At the PBEsol level, Cu₄NaS₂Se₂ (P3m1, No. 156) (remark: doubtful: the cell and its end members may not have kept one structure) shows an energy of mixing from NaCu4S4 and NaCu4Se4 in the P-3m1 structure of 12.59 meV/atom.